Calculated properties

SF4 adsorbed on Si(100)-(2×1), with one H on each dimer atom, coverage 0.85 per nm², reacted: split into SF2 (on Si) and 2 × F (on Si), 2 S-F bonds opened; RPBE-D3//r²SCAN+rVV10 (remark: not checked against measurements; other products may be lower); reactive adsorption energy from the gas (negative if exothermic): -2.17 eV
W(CO)6 adsorbed on bare Ge(100), with buckled dimers (p(2×2)), coverage 0.78 per nm², reacted: split into WC5O5 (on Ge) and CO (on Ge), 1 W-C bond opened; RPBE-D3//r²SCAN+rVV10 (remark: the same calculation in r2SCAN+rVV10 missed its lab check; other products may be lower); reactive adsorption energy from the gas (negative if exothermic): -0.74 eV
atomic O adsorbed on amorphous SiO2 with 2.1 OSiMe3 and 2.1 OH per nm², coverage 0.69 per nm², reacted: CH3O (with CH3 from the surface, on Si); rev-vdW-DF2//r²SCAN+rVV10 (remark: not checked against measurements; one small patch, and a learned potential made the glass; the surface is metastable, as it has a lower form; other products may be lower); reactive adsorption energy from the gas (negative if exothermic): -5.58 eV
ZnEt2 adsorbed on chlorinated rutile TiO2(110), with 2.6 terminal Cl and 2.6 bridging Cl per nm², coverage 0.87 per nm², reacted: split into Zn (on Cl and O) and C4H10 (unbound), 2 Zn-C bonds opened and 1 C-C bond formed; r²SCAN+rVV10 (remark: not checked against measurements; electrons probably enter the slab's conduction band, so it's sensitive to the cell and method; depends on the slab's thickness; other products may be lower); reactive adsorption energy from the gas (negative if exothermic): -3.07 eV
HfI4 on the bare RuO2(110) surface, coverage 0.85 per nm², reacted: split into HfI3 (on O and Ru) and I (on Ru), 1 Hf-I bond opened; vdW-DF2 (remark: the same calculation in r2SCAN+rVV10 missed its lab check; other products may be lower); reactive adsorption energy from the gas (negative if exothermic): -4.09 eV
XeF2 on β-Si3N4(0001) with surface coverages of 6.0 NH2/nm² and 6.0 NH/nm², coverage 0.67 per nm², reacted: split into Xe (unbound), F (unbound) and F (on Si), 2 Xe-F bonds opened; r²SCAN+rVV10 (remark: not checked against measurements); reactive adsorption energy from the gas (negative if exothermic): -2.99 eV
SiMe3Cl adsorbed on bare β-Mo2N(001), coverage 0.69 per nm², reacted: split into SiC3H9 (on Mo) and Cl (on Mo), 1 Si-Cl bond opened; vdW-DF2 (remark: the same calculation in r2SCAN+rVV10 missed its lab check; the surface is metastable, as it has a lower form; other products may be lower); reactive adsorption energy from the gas (negative if exothermic): -1.27 eV
Si2H6 adsorbed on bare Ir(111), coverage 0.98 per nm², reacted: split into Si2H2 (on Ir) and 4 × H (on Ir), 4 Si-H bonds opened; rev-vdW-DF2 (remark: the same calculation in r2SCAN+rVV10 missed its lab check); reactive adsorption energy from the gas (negative if exothermic): -5.35 eV
SiCl4 adsorbed on fluorinated bixbyite In2O3(111), with 3.4 bridging F per nm², coverage 0.56 per nm², reacted: split into SiCl3 (on In and O) and Cl (on In), 1 Si-Cl bond opened; rev-vdW-DF2//r²SCAN+rVV10 (remark: not checked against measurements; other products may be lower); reactive adsorption energy from the gas (negative if exothermic): -1.40 eV
GaMe3 adsorbed on bare amorphous InGaZnO4, coverage 0.86 per nm², reacted: split into GaC2H6 (on O) and CH3 (on Ga), 1 Ga-C bond opened; rev-vdW-DF2//r²SCAN+rVV10 (remark: not checked against measurements; one small patch, and a learned potential made the glass; other products may be lower); reactive adsorption energy from the gas (negative if exothermic): -2.34 eV
Cl2 adsorbed on W(110)-(2×1)-O with 0.5 ML O in threefold hollows, coverage 0.88 per nm², reacted: split into 2 × Cl (on W), 1 Cl-Cl bond opened; vdW-DF2 (remark: not checked against measurements); reactive adsorption energy from the gas (negative if exothermic): -4.21 eV
AlMe3 adsorbed on bare α-Al2O3(0001), coverage 0.73 per nm², reacted: split into AlCH3 (on O) and 2 × CH3 (on Al), 2 Al-C bonds opened; HSE06-D3//r²SCAN+rVV10 (remark: not checked against measurements; counts from the monomer, though the vapour can be largely dimers; other products may be lower); reactive adsorption energy from the gas (negative if exothermic): -4.59 eV
Mo(110) with adsorbed SiH3Cl and no other surface species or termination layer, coverage 0.89 per nm², reacted: split into SiH2 (on Mo), H (on Mo) and Cl (on Mo), 1 Si-H and 1 Si-Cl bonds opened; rev-vdW-DF2 (remark: the same calculation in r2SCAN+rVV10 missed its lab check; other products may be lower); reactive adsorption energy from the gas (negative if exothermic): -3.95 eV
GaMe3 adsorbed on bare NiAl(110), coverage 1.08 per nm², reacted: split into GaC2H6 (on Ni) and CH3 (on Al and Ni), 1 Ga-C bond opened; r²SCAN+rVV10 (remark: this method missed its lab check); reactive adsorption energy from the gas (negative if exothermic): -1.40 eV
SiCl4 on hydroxylated wurtzite ZnO(0001) (5.6 bridging OH/nm²), coverage 0.92 per nm², reacted: split into SiCl3 (on O) and Cl (on Zn), 1 Si-Cl bond opened; ωB97M-V//r²SCAN+rVV10 (remark: not checked against measurements; the slab has an unscreened polarization field; other products may be lower); reactive adsorption energy from the gas (negative if exothermic): -3.54 eV
hydroxylated monoclinic HfO2(-111) (2.3 terminal OH and 2.3 bridging OH per nm²) with adsorbed HI, coverage 0.76 per nm², reacted: split into I (on Hf) and H (on O), 1 I-H bond opened; RPBE-D3//r²SCAN+rVV10 (remark: not checked against measurements; other products may be lower); reactive adsorption energy from the gas (negative if exothermic): -1.43 eV